Simulation summary

gadolinium thallium telluride GdTlTe2 (R-3m, no. 166), (11-20) surface, 8.8 Å thick film by SevenNet-0 (machine-learned potential) -> surface energy per unit area 0.4 J/m²
rubidium zinc indium arsenide RbZnInAs2 (C2/m, no. 12), (100) surface, 13.5 Å thick film by HISS (remark: doubtful: it includes the strain energy of another functional's geometry) -> surface energy per unit area 0.4 J/m²
yttrium sulfide Y5S6 (C2/m, no. 12), (010) surface, 17.3 Å thick film by r2SCAN+SOC (remark: doubtful: it includes the strain energy of another functional's geometry) -> surface energy per unit area 1.5 J/m²
AgAl intermetallic (P4/mmm, no. 123), (110) surface, 10.1 Å thick film by DFT (LDA) (remark: doubtful: it includes the strain energy of another functional's geometry) -> surface energy per unit area 1.2 J/m²
Ir3Ni intermetallic (I4/mmm, no. 139), (100) surface, 7.5 Å thick film by DFT (r2SCAN) -> surface energy per unit area 3.0 J/m²
Hg3MgS3Se (R3m, no. 160), (11-20) surface, 6.3 Å thick film by PET-MAD-S 1.6 (machine-learned potential) -> surface energy per unit area 0.3 J/m²
Mg4PdAl (I422), (100) surface, 10.1 Å film by r2SCAN+rVV10 (remark: doubtful: it includes the strain energy of another functional's geometry) -> surface energy per unit area 1.1 J/m²
thallium chromium fluoride Tl2CrF6 (P-3m1, no. 164), (11-20) surface, 8.7 Å thick film by DFT (PBEsol) -> surface energy per unit area 0.2 J/m²
Pd6Ge2Sb (P-62m), (10-10) surface, 18.5 Å film by HSE03 (remark: doubtful: it includes the strain energy of another functional's geometry) -> surface energy per unit area 1.3 J/m²
NbFeIrAl (F-43m), (110) surface, 4.3 Å film by DFT (r2SCAN) -> surface energy per unit area 2.1 J/m²
SrZn2P2 (I4/mmm), (100) surface, 11.7 Å film by HISS (remark: doubtful: it includes the strain energy of another functional's geometry) -> surface energy per unit area 0.9 J/m²
Pd6Cu5Ge (Cmmm), (010) surface, 6.3 Å film by DFT (PBEsol) -> surface energy per unit area 1.7 J/m²
BaTiO3 (P21/m), (001) surface, 12.6 Å film by DFT (r2SCAN) -> surface energy per unit area 0.4 J/m²
NbNi3 intermetallic (P6_3/mmc, no. 194), (10-10) surface, 8.8 Å thick film by PET-OMat-S (machine-learned potential) -> surface energy per unit area 2.2 J/m²
TiPd2In intermetallic (Fm-3m, no. 225), (110) surface, 11.2 Å thick film by hybrid DFT (HSE06) (remark: doubtful: it includes the strain energy of another functional's geometry) -> surface energy per unit area 1.4 J/m²
AuAg4Al intermetallic (Cmmm, no. 65), (010) surface, 12.5 Å thick film by mBEEF (remark: doubtful: it includes the strain energy of another functional's geometry) -> surface energy per unit area 0.8 J/m²